{"formula": "AgNi2Sn4", "sg": "R-3m, no. 166", "xc": "PET-OMat-S (machine-learned potential)", "elastic tensor component C44 [GPa]": 33.51, "Voigt-Reuss-Hill Poisson ratio ν_VRH": 0.312, "polycrystalline P-wave velocity [km s⁻¹]": 3.793, "polycrystalline shear wave velocity [km s⁻¹]": 1.981, "Debye temperature ΘD from the average sound velocity [K]": 241.0}
{"formula": "HgZnTe2", "sg": "P63mc, no. 186", "xc": "PBEsol", "elastic tensor component C44 [GPa]": 15.27, "Voigt-Reuss-Hill Poisson ratio ν_VRH": 0.332, "polycrystalline P-wave velocity [km s⁻¹]": 3.109, "polycrystalline shear wave velocity [km s⁻¹]": 1.561, "Debye temperature ΘD from the average sound velocity [K]": 165.6}
{"formula": "SrCu6F8", "sg": "R-3, no. 148", "xc": "PET-MAD-S 1.6 (machine-learned potential)", "elastic tensor component C44 [GPa]": 24.50, "Voigt-Reuss-Hill Poisson ratio ν_VRH": 0.406, "polycrystalline P-wave velocity [km s⁻¹]": 4.208, "polycrystalline shear wave velocity [km s⁻¹]": 1.673, "Debye temperature ΘD from the average sound velocity [K]": 244.0}
{"formula": "Fe3IrSi4", "sg": "R3, no. 146", "xc": "PET-OMat-S (machine-learned potential)", "elastic tensor component C44 [GPa]": 101.1, "Voigt-Reuss-Hill Poisson ratio ν_VRH": 0.274, "polycrystalline P-wave velocity [km s⁻¹]": 6.417, "polycrystalline shear wave velocity [km s⁻¹]": 3.579, "Debye temperature ΘD from the average sound velocity [K]": 522.2}
{"formula": "Rb2MoBr5I", "sg": "I4mm, no. 107", "xc": "SevenNet-l3i5 (machine-learned potential)", "elastic tensor component C44 [GPa]": 4.85, "Voigt-Reuss-Hill Poisson ratio ν_VRH": 0.316, "polycrystalline P-wave velocity [km s⁻¹]": 1.883, "polycrystalline shear wave velocity [km s⁻¹]": 0.977, "Debye temperature ΘD from the average sound velocity [K]": 98.19}
{"formula": "Co5Al", "sg": "P4/mmm", "xc": "PET-OMat-S (machine-learned potential)", "remark": "doubtful: the cell is unstable against strain in DFT", "elastic tensor component C44 [GPa]": 135.0, "Voigt-Reuss-Hill Poisson ratio ν_VRH": 0.359, "polycrystalline P-wave velocity [km s⁻¹]": 5.603, "polycrystalline shear wave velocity [km s⁻¹]": 2.624, "Debye temperature ΘD from the average sound velocity [K]": 392.0}
{"formula": "Cu5SnGe", "sg": "P4/mmm, no. 123", "xc": "PET-OMat-S (machine-learned potential)", "elastic tensor component C44 [GPa]": 37.59, "Voigt-Reuss-Hill Poisson ratio ν_VRH": 0.368, "polycrystalline P-wave velocity [km s⁻¹]": 4.232, "polycrystalline shear wave velocity [km s⁻¹]": 1.932, "Debye temperature ΘD from the average sound velocity [K]": 264.0}
{"formula": "In4Al3As4Sb3", "sg": "R3m, no. 160", "xc": "PET-OMAD-S (machine-learned potential)", "elastic tensor component C44 [GPa]": 22.06, "Voigt-Reuss-Hill Poisson ratio ν_VRH": 0.293, "empirical-model Hv [GPa]": 3.732, "polycrystalline P-wave velocity [km s⁻¹]": 4.103, "polycrystalline shear wave velocity [km s⁻¹]": 2.220, "Debye temperature ΘD from the average sound velocity [K]": 241.4}
{"formula": "Cd2SnGeAs4", "sg": "I-42m, no. 121", "xc": "SevenNet-l3i5 (machine-learned potential)", "elastic tensor component C44 [GPa]": 21.98, "Voigt-Reuss-Hill Poisson ratio ν_VRH": 0.342, "polycrystalline P-wave velocity [km s⁻¹]": 3.706, "polycrystalline shear wave velocity [km s⁻¹]": 1.814, "Debye temperature ΘD from the average sound velocity [K]": 199.7}
{"formula": "Ti2GaAl3", "sg": "R-3m, no. 166", "xc": "r2SCAN", "elastic tensor component C44 [GPa]": 102.1, "Voigt-Reuss-Hill Poisson ratio ν_VRH": 0.172, "polycrystalline P-wave velocity [km s⁻¹]": 7.691, "polycrystalline shear wave velocity [km s⁻¹]": 4.843, "Debye temperature ΘD from the average sound velocity [K]": 635.0}
{"formula": "LaIr2Ga2", "sg": "P4/nmm, no. 129", "xc": "PET-OMat-S (machine-learned potential)", "elastic tensor component C44 [GPa]": 26.43, "Voigt-Reuss-Hill Poisson ratio ν_VRH": 0.389, "polycrystalline P-wave velocity [km s⁻¹]": 3.885, "polycrystalline shear wave velocity [km s⁻¹]": 1.659, "Debye temperature ΘD from the average sound velocity [K]": 208.0}
{"formula": "Ca2ZnO3", "sg": "P-3m1, no. 164", "xc": "MACE-MPA-0 (machine-learned potential)", "elastic tensor component C44 [GPa]": 51.17, "Voigt-Reuss-Hill Poisson ratio ν_VRH": 0.354, "polycrystalline P-wave velocity [km s⁻¹]": 6.467, "polycrystalline shear wave velocity [km s⁻¹]": 3.070, "Debye temperature ΘD from the average sound velocity [K]": 441.0}